According to r2SCAN+rVV10, a Cl atom (bonded to 3 W of the surface; one of 2 alike) of the adsorbed product of the step WCl4* → WCl3* + Cl* (earlier: WCl5 dissociates at its bond to Cl) on W(110) (clean surface) (adsorbate coverage of 0.88 per nm²) (remark: the product may have lower forms) has a distance from Cl to the nearest surface W atom of 2.47 Å, a largest Cl(adsorbate)–W(surface) bond distance of 2.59 Å and a height above the topmost non-hydrogen atom of the adsorbate-free surface of 1.9 Å.